DFT results

| Compound | Symmetry | Case | Functional | Strain normal to the (0001) plane [%] |
|---|---|---|---|---|
| WMoS2Se2 | P-6m2 | +1% biaxial strain in the (0001) plane | PBE+D3(BJ) | -0.352 |
| Hf3N6Nb2Zr | P3m1, no. 156 | (0001)-plane biaxial strain: +1.2% | DFT-r2SCAN | -1.079 |
| AlN6Sc3Y2 | P3m1, no. 156 | (0001)-plane biaxial strain: +1% | DFT (LDA) | -0.501 |
| GaIn2SeTe2 | P3m1, no. 156 | (0001)-plane biaxial strain: -4.5% | DFT-PBEsol | 5.298 |